copper(111) [Fm-3m] on magnesium iodide (0001) [P-3m1] was studied in r2SCAN+rVV10, where its closest atomic contact across the interface equals 3.00 Å and its interface dipole (ID) equals 1.27 eV. Fm-3m Co2FeAl(110) on Pnma SrSnO3(001), fit 2 was studied in r2SCAN+rVV10, where its closest atomic contact across the interface equals 1.85 Å and its interface dipole (ID) equals 0.991 eV. Within r2SCAN+rVV10, dimolybdenum boride (101) [I4/mcm] on boron arsenide (110) [F-43m] is found to have a closest atomic contact across the interface of 2.10 Å and an interface dipole (ID) of -0.866 eV. Within r2SCAN+rVV10, platinum(100) [Fm-3m] on calcium fluoride (111) [Fm-3m] is found to have a closest atomic contact across the interface of 2.40 Å and an interface dipole (ID) of 0.939 eV.